Calculations on Cu<sub>5</sub>Ni<sub>2</sub>O<sub>7</sub> in P1 with r2SCAN meta-GGA yield a density of 6.70 g/cc and a cohesive energy (E<sub>coh</sub>) of 4.31 eV atom⁻¹.
With r2SCAN meta-GGA, we obtain for ScPtAs in Pnma a density of 10.22 g/cc, an energy relative to competing phases of 81 meV atom⁻¹, a cohesive energy (E<sub>coh</sub>) of 5.38 eV atom⁻¹ and an electronic DOS g(E<sub>F</sub>) of 0.04 per eV per atom.
With r2SCAN+U+rVV10, we obtain for FeNbI<sub>6</sub> in P1 a density of 5.23 g/cc and an energy relative to competing phases of 21 meV atom⁻¹.
Calculations on LiCo<sub>2</sub> in Fd-3m with DFT (PBE) yield a density of 5.48 g/cc, a cohesive energy (E<sub>coh</sub>) of 3.72 eV atom⁻¹ and an electronic DOS g(E<sub>F</sub>) of 0.83 per eV per atom.
Calculations on KCuPtSe3 in Cmcm with DFT (PBE) yield a density of 6.18 g/cc, an energy relative to competing phases of 95 meV atom⁻¹, a cohesive energy (E<sub>coh</sub>) of 3.44 eV atom⁻¹ and an electronic DOS g(E<sub>F</sub>) of 0.35 per eV per atom.
With r2SCAN+rVV10, we obtain for Rb<sub>2</sub>Zn<sub>3</sub>TeS<sub>3</sub> in Cc a density of 4.22 g/cc, an energy relative to competing phases of 32 meV atom⁻¹ and a cohesive energy (E<sub>coh</sub>) of 3.10 eV atom⁻¹.
With r2SCAN meta-GGA, we obtain for Rb<sub>2</sub>AgAu in Fm-3m a density of 5.49 g/cc, a cohesive energy (E<sub>coh</sub>) of 2.02 eV atom⁻¹ and an electronic DOS g(E<sub>F</sub>) of 0.04 per eV per atom.
Calculations on AuCl in Cmcm with r2SCAN+D4 yield a density of 7.95 g/cc and an energy relative to competing phases of 64 meV atom⁻¹. Measurements on AuCl (I41/amd) find a density of 7.6 g/cm³.
With DFT (PBEsol), we obtain for Li<sub>8</sub>Bi<sub>2</sub>O<sub>7</sub> in Cm a density of 4.80 g/cc.
With r2SCAN+U+rVV10, we obtain for AgNiCl4 in P2/m a density of 3.95 g/cc and an energy relative to competing phases of 33 meV atom⁻¹.
Calculations on NiMn(BO<sub>3</sub>)<sub>2</sub> in R-3 with r2SCAN+U yield a density of 4.49 g/cc.
Calculations on YO(OH) in R3 with DFT (PBE) yield a density of 4.53 g/cc, an energy relative to competing phases of 48 meV atom⁻¹ and a cohesive energy (E<sub>coh</sub>) of 5.77 eV atom⁻¹.
With r2SCAN meta-GGA, we obtain for RbCrH<sub>2</sub>O in Ama2 a density of 3.43 g/cc, an energy relative to competing phases of 72 meV atom⁻¹ and a cohesive energy (E<sub>coh</sub>) of 3.28 eV atom⁻¹.
Calculations on MoTeS in P21/m with r2SCAN+D4 yield a density of 6.27 g/cc and an electronic DOS g(E<sub>F</sub>) of 0.389 per eV per atom.
With r2SCAN meta-GGA, we obtain for Pt<sub>2</sub>CuAl in Cmmm a density of 14.46 g/cc, an energy relative to competing phases of 50 meV atom⁻¹, a cohesive energy (E<sub>coh</sub>) of 5.42 eV atom⁻¹ and an electronic DOS g(E<sub>F</sub>) of 0.29 per eV per atom.
With r2SCAN+rVV10, we obtain for Cu<sub>2</sub>CdHfTe<sub>4</sub> in P-42m a density of 6.61 g/cc, an energy relative to competing phases of 50 meV atom⁻¹ and a cohesive energy (E<sub>coh</sub>) of 3.78 eV atom⁻¹.
With r2SCAN+rVV10, we obtain for delafossite AgInO<sub>2</sub> in R-3m a density of 7.25 g/cc, an energy relative to competing phases of -21 meV atom⁻¹ and a cohesive energy (E<sub>coh</sub>) of 4.15 eV atom⁻¹.
Calculations on Ba<sub>5</sub>Mo<sub>2</sub>Tc<sub>2</sub>O<sub>15</sub> in P6<sub>3</sub>/mmc with r2SCAN+U yield a density of 6.50 g/cc and an energy relative to competing phases of 16 meV atom⁻¹.
Calculations on K<sub>2</sub>V<sub>4</sub>O<sub>9</sub> in I-4 with r2SCAN+U yield a density of 3.22 g/cc and an energy relative to competing phases of 108 meV atom⁻¹.
Calculations on ThRh<sub>4</sub>B<sub>4</sub> in P4<sub>2</sub>/nmc with r2SCAN meta-GGA yield a density of 10.51 g/cc, an energy relative to competing phases of 44 meV atom⁻¹, a cohesive energy (E<sub>coh</sub>) of 6.46 eV atom⁻¹ and an electronic DOS g(E<sub>F</sub>) of 0.35 per eV per atom.
With r2SCAN meta-GGA, we obtain for NaPt<sub>4</sub>Bi in F-43m a density of 15.28 g/cc, an energy relative to competing phases of 50 meV atom⁻¹, a cohesive energy (E<sub>coh</sub>) of 4.61 eV atom⁻¹ and an electronic DOS g(E<sub>F</sub>) of 0.67 per eV per atom.
With r2SCAN+rVV10, we obtain for PbYCl<sub>5</sub> in P-1 a density of 4.48 g/cc, an energy relative to competing phases of 3 meV atom⁻¹ and a cohesive energy (E<sub>coh</sub>) of 4.17 eV atom⁻¹.
With r2SCAN+rVV10, we obtain for VSeCl in P-3m1 a density of 4.25 g/cc, an energy relative to competing phases of 82 meV atom⁻¹ and a cohesive energy (E<sub>coh</sub>) of 4.23 eV atom⁻¹.
With r2SCAN meta-GGA, we obtain for Fe3Ni in P4/mmm a density of 8.10 g/cc, an energy relative to competing phases of 42 meV atom⁻¹, a cohesive energy (E<sub>coh</sub>) of 4.69 eV atom⁻¹ and an electronic DOS g(E<sub>F</sub>) of 0.64 per eV per atom.